We ran r2SCAN on HSE06 geometries on the Mg_B defect in h-boron nitride (at the measured lattice, charge +1, spin 1, about C3v symmetry, nucleus: B with 3 N at 1.44 to 1.45 Å, 2.78 Å from the atom with the most spin, mean of 3 alike) and found that its boron-11 quadrupole coupling constant (QCC) is 3.75 MHz and its atomic spin population (Voronoi partitioning) is 0.000 electrons.

We ran optB88-vdW//rev-vdW-DF2 on the COH* → CO* + H* step on the (001) face of Al/Cu-terminated η2-CuAl, indexed with b < c < a (remark: the same calculation in rev-vdW-DF2 missed its lab check) and found that its transition-state energy relative to the adsorbed reactant is 0.74 eV.

We ran ωB97M-V//r2SCAN+rVV10 on the reaction Zn (adatom) + In (top layer) → Zn (top layer) + In (adatom) (incorporation of an adatom) on clean (110) surface of InAs (periodic surface cell, 1.57 nm²) (remark: not checked against measurements) and found that its ΔE_inc (negative if favourable) is -0.44 eV.

When an ordered monolayer of the silanetriol C10H7F17O3Si (O-H* + R-Si(OH)3 → O-Si(OH)2R* + H2O, R = 1H,1H,2H,2H-perfluorodecyl) on hydroxylated rutile SnO2(110), with 4.7 terminal OH and 4.7 bridging OH per nm² (3.11 molecules per nm², 2 per cell) is calculated with rev-vdW-DF2 (remark: this kind of calculation missed its lab check; sensitive to the slab's thickness; such changes were mostly too negative; the silanes aren't cross-linked), the change in work function after coating, taken as the vacuum-level step with band bending neglected is 1.04 eV.

We ran r2SCAN+rVV10 on the removal of one surface atom as GaCl(g) on initially bare GaAs(110) surface at HCl coverage of 4.4 nm⁻² (1.35 nm^2 surface supercell) (remark: not checked against measurements; an upper bound) and found that its E_removal (easiest site found, any ligands from the surface) is 3.66 eV.

When a H_i-Mn_Ga pair in gallium nitride (charge +1, spin 2, about Cs symmetry, nucleus: Ga with 4 N at 1.92 to 1.99 Å, 2.78 Å from the atom with the most spin) is calculated with HSE06 (remark: the isotropic part lacks core polarization), the principal value of A(⁶⁹Ga) closest to zero is 11.2 MHz, the middle principal value of A(⁶⁹Ga) by magnitude is 11.8 MHz and the largest-magnitude principal value of the ⁶⁹Ga hyperfine tensor is 14.4 MHz.

We ran HSE06 ΔSCF on an added N atom (bonded to 1 N at 1.35 Å, 1 Al at 2.01 Å, 1 Zn at 2.03 Å and 1 In at 2.18 Å; 0.1 Å into the amorphous InGaZnO4 from the interface) at an O vacancy with 2 N in place of 2 O beside it (charge +3; spin moment 1 μB; 0.5 Å into the amorphous Al2O3 from the interface) in a stack of amorphous Al2O3/amorphous InGaZnO4 heterostructure (remark: atoms' shifts narrowly missed their lab check; one small model of the interface; the mean of any spin-split line; includes a wider rearrangement of the stack; an unsure alignment; atoms move off their sites) and found that its N 1s core level to amorphous InGaZnO4 VBM energy separation (calibrated to one measured peak) is 396.29 eV.

When Zr diffusion along the Σ13 (320)[001] symmetric tilt grain boundary in fcc Cu is calculated with PBEsol (remark: the same calculation in r2SCAN missed its lab check; may depend on the cell's width), the activation energy in the easiest direction minus the bulk value is -0.10 eV and the lowest grain-boundary diffusion activation energy relative to bulk, including the segregation energy is -1.38 eV.